DFT (PBE) predicts that Cu2In2S3Se [C2] (remark: doubtful) has a Hill-averaged shear modulus G_H of 22.67 GPa, an E_Hill of 60.42 GPa, a polycrystalline Poisson's ratio ν (Hill average) of 0.333, a longitudinal sound speed in the polycrystalline material of 4.330 km/s, a transverse wave speed c_T in a polycrystalline solid of 2.169 km/s and an elastic-constant Debye temperature T_D of 255.0 K.
PET-OMat-S (machine-learned potential) gives marshite (copper(I) iodide) a Hill-averaged shear modulus G_H of 12.13 GPa, an E_Hill of 33.09 GPa, an elastic constant C11 of 49.03 GPa, an elastic constant C12 of 36.34 GPa, an elastic constant C44 of 18.68 GPa and a polycrystalline Poisson's ratio ν (Hill average) of 0.364. In the lab, it shows a C11 of 45.1 GPa (sphalerite), a C12 of 30.7 GPa (sphalerite) and a C44 of 18.2 GPa (sphalerite).